Calculated properties

| Formula | Symmetry | Case | Functional | Result |
|---|---|---|---|---|
| ReW2 | I4/mmm, #139 | slab: large | DFT (r2SCAN) | adsorption energy of H2O by r2SCAN -0.83 eV |
| Cu23O12 (0001) | P-3m1, #164 | slab: large | DFT (r2SCAN) | adsorption energy of H2O by r2SCAN -1.03 eV; adsorption energy of NH3 by r2SCAN -1.58 eV; adsorption energy of H2O less that of NH3 by r2SCAN 0.55 eV |
| Heusler Co2MnSi | Fm-3m | (110) surface, slab: large | DFT (r2SCAN) | adsorption energy of H2O by r2SCAN -0.49 eV; adsorption energy of NH3 by r2SCAN -0.79 eV; adsorption energy of H2O less that of NH3 by r2SCAN 0.30 eV |
| Cu2P | Fm-3m | (111) surface, slab: large | DFT (r2SCAN) | adsorption energy of H2O by r2SCAN -0.38 eV |
| Pt9Ni20 (0001) | P-3, #147 | slab: large | DFT (r2SCAN) | adsorption energy of H2O by r2SCAN -0.43 eV; adsorption energy of NH3 by r2SCAN -1.21 eV; adsorption energy of H2O less that of NH3 by r2SCAN 0.78 eV |
| Ru3Pt2ZnO12 (100) | Cmm2, #35 | - | DFT (r2SCAN) | adsorption energy of H2O by r2SCAN -1.31 eV; adsorption energy of NH3 by r2SCAN -2.17 eV; adsorption energy of H2O less that of NH3 by r2SCAN 0.86 eV |
| Pt23OsCo24 (31-1) | Cm, #8 | slab: large | DFT (r2SCAN) | adsorption energy of H2O by r2SCAN -0.54 eV; adsorption energy of NH3 by r2SCAN -1.34 eV; adsorption energy of H2O less that of NH3 by r2SCAN 0.80 eV |
| Ir3O7 (100) | P21/c, #14 | slab: large | DFT (r2SCAN) | adsorption energy of H2O by r2SCAN -0.23 eV |
| IrCu | P63/mmc | (0001) surface, slab: large | DFT (r2SCAN) | adsorption energy of H2O by r2SCAN -0.78 eV; adsorption energy of NH3 by r2SCAN -1.43 eV; adsorption energy of H2O less that of NH3 by r2SCAN 0.65 eV |
| W2Si (001) | P4/nmm, #129 | slab: large | DFT (r2SCAN) | adsorption energy of H2O by r2SCAN -0.31 eV |
| Ni9SiB2 (031) | Pnma, #62 | slab: large | DFT (r2SCAN) | adsorption energy of H2O by r2SCAN -0.75 eV; adsorption energy of NH3 by r2SCAN -1.26 eV; adsorption energy of H2O less that of NH3 by r2SCAN 0.51 eV |
| WGe (001) | P4/nmm, #129 | slab: large | DFT (r2SCAN) | adsorption energy of H2O by r2SCAN -0.17 eV; adsorption energy of NH3 by r2SCAN -0.35 eV; adsorption energy of H2O less that of NH3 by r2SCAN 0.19 eV |
| Rh31OsGe16 (110) | Pm, #6 | slab: large | DFT (r2SCAN) | adsorption energy of H2O by r2SCAN -0.55 eV; adsorption energy of NH3 by r2SCAN -1.15 eV; adsorption energy of H2O less that of NH3 by r2SCAN 0.60 eV |
| Cu17SiP9 (301) | I-4m2, #119 | slab: large | DFT (r2SCAN) | adsorption energy of H2O by r2SCAN -0.51 eV; adsorption energy of NH3 by r2SCAN -0.94 eV; adsorption energy of H2O less that of NH3 by r2SCAN 0.44 eV |
| SnZnK2O4 (100) | I-4, #82 | - | DFT (r2SCAN) | adsorption energy of H2O by r2SCAN -0.97 eV |
| Co4Pt20SiP3 | P4/mmm | (001) surface, slab: large | DFT (r2SCAN) | adsorption energy of H2O by r2SCAN -0.46 eV |
| Pt10Ni6B (111) | I4/mmm, #139 | slab: large | DFT (r2SCAN) | adsorption energy of H2O by r2SCAN -0.78 eV; adsorption energy of NH3 by r2SCAN -1.47 eV; adsorption energy of H2O less that of NH3 by r2SCAN 0.70 eV |
| Sn2Ni21B6 (111) | Fm-3m, #225 | slab: large | DFT (r2SCAN) | adsorption energy of H2O by r2SCAN -0.70 eV; adsorption energy of H2O less that of NH3 by r2SCAN 0.37 eV |
| Ni2Co (11-20) | P-3m1, #164 | slab: large | DFT (r2SCAN) | adsorption energy of H2O by r2SCAN -0.63 eV; adsorption energy of NH3 by r2SCAN -1.02 eV; adsorption energy of H2O less that of NH3 by r2SCAN 0.38 eV |
| Cu5Ni27Ge31B2 (011) | Pm, #6 | slab: large | DFT (r2SCAN) | adsorption energy of H2O by r2SCAN -0.39 eV; adsorption energy of NH3 by r2SCAN -0.80 eV; adsorption energy of H2O less that of NH3 by r2SCAN 0.41 eV |
| RhIrB2 | Pmma | (100) surface | DFT (r2SCAN) | adsorption energy of H2O by r2SCAN -0.53 eV |
| CuIr2Ru2 (0001) | P-3m1, #164 | slab: large | DFT (r2SCAN) | adsorption energy of H2O by r2SCAN -0.44 eV |
| monoclinic WO3 (001) | P21/c, #14 | - | DFT (r2SCAN) | adsorption energy of H2O by r2SCAN -0.99 eV; adsorption energy of NH3 by r2SCAN -1.29 eV; adsorption energy of H2O less that of NH3 by r2SCAN 0.30 eV |
| PdNi3B2 (100) | Fmm2, #42 | slab: large | DFT (r2SCAN) | adsorption energy of H2O by r2SCAN -0.43 eV |
| RhLa2Ba (0001) | R3m, #160 | - | DFT (r2SCAN) | adsorption energy of H2O by r2SCAN -0.65 eV; adsorption energy of NH3 by r2SCAN -0.66 eV; adsorption energy of H2O less that of NH3 by r2SCAN 0.00 eV |
| Co2SiP (210) | P21/c, #14 | - | DFT (r2SCAN) | adsorption energy of H2O by r2SCAN -0.82 eV; adsorption energy of NH3 by r2SCAN -1.42 eV; adsorption energy of H2O less that of NH3 by r2SCAN 0.60 eV |
| Ir5Si3 | R-3m | slab: large | DFT (r2SCAN) | adsorption energy of H2O by r2SCAN -0.52 eV |
| L11 AgPt (0001) | - | slab: large | DFT (r2SCAN) | adsorption energy of H2O by r2SCAN -0.26 eV |
| columbite IrO2 (110) | - | slab: large | DFT (r2SCAN) | adsorption energy of H2O by r2SCAN -1.85 eV; adsorption energy of NH3 by r2SCAN -2.38 eV; adsorption energy of H2O less that of NH3 by r2SCAN 0.53 eV |
| Au2Ni9O13 (001) | Pm, #6 | slab: large | DFT (r2SCAN) | adsorption energy of H2O by r2SCAN -1.37 eV; adsorption energy of NH3 by r2SCAN -1.53 eV; adsorption energy of H2O less that of NH3 by r2SCAN 0.16 eV |
| Rh3AgSn2 | C2/m | slab: large | DFT (r2SCAN) | adsorption energy of H2O by r2SCAN -0.42 eV; adsorption energy of NH3 by r2SCAN -0.66 eV; adsorption energy of H2O less that of NH3 by r2SCAN 0.23 eV |
| CaNiO3 | Pnma | (011) surface | DFT (r2SCAN) | adsorption energy of H2O by r2SCAN -0.87 eV |